RPBE ΔSCF on r²SCAN+rVV10 geometries run on clean Ni(111) surface, surface Ni atom (bonded to 9 Ni, and to Zn of the adsorbate; level with the adsorbate-free surface's top heavy atom; one of 3 alike) beside the adsorbed product of the step ZnEt2 → ZnEt* + Et*, coverage = 1.20/nm2 (remark: its lab check passed, but had no case like this; the product may have lower forms; about the mean of a spin-split line) finished: Ni 2p3/2 CLS relative to the substrate component = -0.18 eV
HISS run on zinc-blende InP [F-43m], ruthenium incorporated on the indium sublattice (Ru(In)), net magnetization 0 μB (q = +1), 1 μB (q = 0) (remark: this method missed its lab check) finished: (+1/0) defect level above the top of the valence band = 0.86 eV, (+1/0) defect level below the bottom of the conduction band = 0.87 eV
harmonic transition-state theory on RPBE//rev-vdW-DF2 run on reaction Ir(EtCp)(CO)2* + O* → Ir(CO)2* + cyclo[C(CH2CH3)(O)CHCHCHCH]* on Ir(111) (remark: an adsorbate's ring lies on the surface, and has nearly left its metal; the saddle is only one stage's, and another may be higher; a lower path, on which other bonds change too, may exist; a much lower path may exist; DFT didn't follow the whole path) finished: common logarithm of the rate constant of the forward reaction in s⁻¹ per site, at 200 °C and unit coverages = -2.3, common logarithm of the rate constant of the forward reaction in s⁻¹ per site, at 300 °C and unit coverages = 0.5, common logarithm of the rate constant of the forward reaction in s⁻¹ per site, at 400 °C and unit coverages = 2.4
rev-vdW-DF2 run on the reaction Al(N(CH3)2)(dmap)* → Al(dmap)* + N(CH3)2* on Al-terminated NiAl(100), dmap: 1-dimethylamino-2-propoxide (remark: this method puts whole depositions too far uphill) finished: reaction energy relative to isolated adsorbed species, without coadsorbate interactions = -0.09 eV
PBEsol on rescaled r²SCAN geometries run on WSi2 [I4/mmm], Cl at a vacancy trap on the W sublattice, Cl coordinated by 5 Si, vacancy formation energy included, Cl from HCl releasing H2, removed W referenced to elemental W (remark: not checked against measurements; vacancy energies converge slowly with the cell's size in this crystal) finished: solution energy without ZPE correction = 6.43 eV, solution energy including r2SCAN zero-point energy = 6.44 eV
r2SCAN meta-GGA run on amorphous oxide of Ga and Zn in the atomic ratio 2:1, O atom (bonded to 2 Ga and 1 Zn; 3.48 Å from the defect) at interstitial H (charge -1; as a hydroxyl; nearest metals Zn at 2.2 Å, Zn at 2.5 Å, Ga at 2.5 Å, Ga at 2.7 Å and Ga at 2.7 Å) (remark: not checked against measurements; a learned potential made the glass; the structure isn't a minimum in HSE06; metals trap two of the electrons; includes a lasting rearrangement of the glass; without the cell's charged background, about 0.2 eV higher per unit of positive charge; with the core hole its sign may differ) finished: O 1s binding energy shift without final-state effects, relative to the O average in the defect-free film = 0.17 eV, defect-induced initial-state shift in the O 1s binding energy of the same atom = -0.11 eV
r²SCAN with semicore states run on amorphous In-Zn oxide (In:Zn = 2:1), In atom (bonded to 5 O at 2.08 to 2.33 Å), defect-free, quenched sample 4 (remark: such values missed their lab check, which had only other elements; a learned potential made the glass; the sign means little, as η is near 1) finished: ¹¹⁵In C_Q = 166 MHz
r²SCAN ΔSCF run on β-Si3N4 [P63/m], interstitial Ir, charge -3, atom: Si with 4 N at 1.81 to 1.91 Å and 1 Ir at 2.40 Å, 2.4 Å from the defect (remark: such values missed their lab check; the frozen core may make Si's shifts 10 to 20% too large) finished: Si 2p core-level shift (CLS) referenced to the ideal bulk crystal = -2.17 eV, Si 2p BE shift due to initial-state effects, relative to the perfect lattice = -1.67 eV, final-state term of the Si 2p CLS (referenced to the defect-free bulk) = -0.50 eV
HSEsol run on monoclinic ZrO2, defect pair of niobium incorporated on the zirconium sublattice and yttrium incorporated on the zirconium sublattice (Nb(Zr)–Y(Zr)), lowest-energy configuration for each charge state (remark: not checked against measurements) finished: (+1/0) defect level above the top of the valence band = 0.30 eV, linear pressure coefficient of ε(+1/0) − E_VBM = 7 meV/GPa, pressure coefficient of EC − ε(+1/0) = 0 meV/GPa
r²SCAN ΔSCF on r²SCAN+rVV10 geometries run on (0001) surface of AlN with three fluorine atoms for every four outermost aluminum atoms, surface Al atom (bonded to 3 N and F; 1.8 Å below the adsorbate-free surface's top heavy atom; one of 2 alike) beside intact adsorbed EtOH, coverage = 1.00/nm2 (remark: its lab check passed, but had no case like this; the slab has an unscreened polarization field; a bond of the surface opens) finished: final-state contribution to the Al 2p3/2 core-level shift relative to the substrate peak = 0.27 eV
HSE06-D3(BJ)//r²SCAN+rVV10 run on amorphous Si2N2O with NH2, OH and NH surface densities of 1.7, 3.4 and 3.4 nm⁻², respectively, etch step (*N)(*O)2Si(NH2) + HF(g) + HF(g) → (*N)(*O)SiF(NH2) + *OH + HF(g) (HF breaking the Si-O back bond, with a second HF as the proton's relay), cleavage of the 1.63 Å bond of the Si initially coordinated by O at 1.63 and 1.64 Å and N at 1.71 and 1.72 Å, cell area 1.18 nm² (remark: r2SCAN+rVV10 missed its lab check on barriers; a better way to the gas may need less; a higher saddle may lie on the way; its edge-sharing tetrahedra may be unusually reactive; one patch of a glass that a learned potential made; one site of one small amorphous model; the surface is metastable, as it has a lower form) finished: maximum energy increase from any state to any later state along the reaction path, counting desorption = 1.35 eV
PBEsol on r²SCAN geometries run on NiSi2 [Fm-3m], interstitial Ag (remark: not checked against measurements; it pushes an atom of Si off its site) finished: E_sol(Ag) vs. bulk Ag = 3.99 eV
CCSD(T)//ωB97X-D3(BJ) run on the gas-phase dissociative electron attachment e⁻ + Ta(NtBu)(NH2) → Ta(NtBu)⁻ + NH2 (remark: not checked against measurements; spin-contaminated) finished: reaction threshold energy from thermochemistry at 0 K = 3.60 eV
HSE06 hybrid DFT run on zincite (ZnO), defect pair of sulfur incorporated on the oxygen sublattice and a zinc vacancy (S(O)–V(Zn)), charge -1, spin 1/2, about Cs symmetry, nucleus: O with 3 Zn at 1.89 to 1.90 Å, 3.01 Å from the atom with the most spin, mean of 2 alike (remark: this charge is never the stable one) finished: site-projected net spin of p character (PAW sphere) = 0.076 electrons
HSE06 on r²SCAN geometries run on amorphous 5:1:6 indium-gallium-zinc oxide, O atom (bonded to 4 In; 3.94 Å from the defect) at an O vacancy holding one H (charge -1; as H on metal; the missing O was bonded to 2 In and 2 Zn; nearest metals Zn at 1.8 Å, In at 1.9 Å, In at 1.9 Å, Zn at 2.5 Å and Zn at 3.1 Å) (remark: such values missed their lab check; a learned potential made the glass; the structure isn't a minimum in HSE06; metals trap two of the electrons, and in HSE06 such forms are almost never as stable as charge +1; the sign means little, as η is near 1) finished: ¹⁷O QCC (C_Q) = -1.35 MHz
PBEsol on HSE06 geometries run on 4H-SiC [P6_3mc], defect pair of gallium incorporated on the silicon sublattice and a native carbon interstitial (Ga(Si)–C(i)), 4H polytype, charge 0, spin 1/2, on the quasi-cubic site of Si, about Cs symmetry, nucleus: Si with 5 C at 1.84 to 1.98 Å, 1.97 Å from the atom with the most spin (remark: the isotropic part lacks core polarization) finished: ²⁹Si a_iso = 13.9 MHz, ²⁹Si dipolar hyperfine coupling T (A∥ = a_iso + 2T) = 1.49 MHz